Task: estimate the r2SCAN result for Ga2SbAsSe2 (P3m1).
Answer: net magnetic moment μ 0.0 μB/atom

Task: estimate the r2SCAN result for CaHf2Be3 (#166).
Answer: net magnetic moment μ 0.0 μB/atom

Q: What does r2SCAN give for Th3As5S (#12)?
A: The net magnetic moment μ is 0.0 μB/atom.

Q: What does vdW-DF3-opt2 give for Si31P2Se31S32 (P1)?
A: The net magnetic moment μ is 0.0 μB/atom.